Fluorine at an interstitial site in cubic dysprosium(III) oxide was studied in r2SCAN meta-GGA, where its closest fluorine–dysprosium distance, charge state 0 equals 2.32 Å.
Within r2SCAN meta-GGA, iridium (space group Fm-3m, cubic) (compression ∥ [111], all other σ_ij = 0) is found to have a σ_true (compression positive) at compressive strain ε = 0.8% of 5.51 GPa, a σ_true (compression positive) at compressive strain ε = 2% of 14.3 GPa, a σ_true (compression positive) at compressive strain ε = 4% of 30.3 GPa, a σ_true (compression positive) at compressive strain ε = 6% of 47.6 GPa and a σ_true (compression positive) at compressive strain ε = 8% of 66.0 GPa.
Y2Ni2Ga (space group Immm) (r2SCAN structure, axes a < b < c) was studied in DFT (PBEsol), where its G/A (ballistic) across (001) equals 0.518 ×10¹⁵ S/m², its G/A (ballistic) across (100) equals 0.591 ×10¹⁵ S/m², its G/A (ballistic) across (010) equals 0.362 ×10¹⁵ S/m², its G/A (ballistic) across (110) equals 0.545 ×10¹⁵ S/m², its G/A (ballistic) across (101) equals 0.612 ×10¹⁵ S/m² and its G/A (ballistic) across (011) equals 0.421 ×10¹⁵ S/m².
Within HSE06 (partly with r2SCAN force constants) + T-matrix and Boltzmann transport, a titanium dopant on a gallium site in IGZO (space group R3m, rhombohedral) (ordered host, defect charge +1, carrier scattering of phonons omitted, direction-averaged) (remark: the same calculation in r2SCAN missed its lab check on dopants that give free carriers; the defect's scattering is probably a little low; the real, disordered material conducts heat much less well) is found to have a lattice thermal conductivity κ_L (300 K, 1e17 defects/cm³) of 25.4 W/m-K, a κ_lat(300 K) at a defect concentration of 1×10¹⁸ cm⁻³ of 25.4 W/m-K, a lattice heat conductivity for 1 × 10¹⁹ defects per cubic centimeter at room temperature of 25.3 W/m-K, a lattice contribution to the thermal conductivity at room temperature with 1 × 10²⁰ defects per cm³ of 24.7 W/m-K and a κ_ph (T = 300 K, n_def = 1 × 10²¹ cm⁻³) of 20.4 W/m-K.
Within rev-vdW-DF2//r2SCAN+rVV10, the reaction Ru(EtCp)2 → C14H17Ru* + H* (by C-H scission, and then H2O leaves to the gas; Ru(EtCp)2 = bis(ethylcyclopentadienyl)ruthenium) at a full inhibitor layer of acetylacetone (enol) (bound by Hacac + OH* → C5H7O2* + H2O; 2.8 per nm²), less one molecule per cell, on Cu2O(100) with 5.6 bridging OH/nm² (model of native copper oxide) (supercell area of 1.43 nm²) (remark: not checked against measurements) is found to have a TS energy relative to separated reactants of 0.78 eV, an activation energy from the adsorbed state of 1.54 eV, a ΔE_TS, inhibited minus uninhibited surface, each at its best site of 0.07 eV, a final-state energy with products adsorbed, relative to reactants at infinite separation of -0.13 eV and a reaction energy from the separated reactants to the separated products of 0.09 eV.
Within PBEsol ΔSCF on r2SCAN+rVV10 geometries, a Si atom (in C7H9O2Si; bonded to 2 O and C, and to O of the surface) of the adsorbed product of the step O-SiPh(OMe)2* + H2O → O-SiPh(OH)(OMe)* + MeOH (earlier: SiPh(OMe)3 binds at O-H and loses OMe as MeOH) on α-cristobalite SiO2(101) with 4.9 single silanols per nm² (coverage 0.61 per nm²) (remark: not checked against measurements; the product may have lower forms) is found to have a core-level Si 2p3/2 binding-energy shift (relative to Si bonded to 3 O and C in gaseous SiPh(OMe)3) of 0.53 eV.
bond cleavage in isolated Y(NH2)3⁻ giving Y(NH2)2⁻ + NH2 was studied in ωB97M-V//ωB97X-D3(BJ) (remark: not checked against measurements), where its ΔE of dissociation at 0 K equals 3.60 eV.
Within r2SCAN meta-GGA, interstitial N at the coincidence interface of Si-terminated CoSi2(111) with bcc Ta(110) (solute coverage 1 atom per 1.22 nm², 5:8 coincidence cell, 24.7° rotation, Ta strained 0.5% and -1.5%) (remark: this method missed its lab check; an idealized interface, with no sites tried inside the Ta; the conductor would break within itself first) is found to have a free-surface minus interface segregation energy per solute atom (Rice-Wang, negative = embrittling), with the solute on the CoSi2 fracture surface of 2.51 eV and a segregation-induced change in W_sep per unit area (solute staying on the CoSi2 fracture surface) of 0.33 J/m2.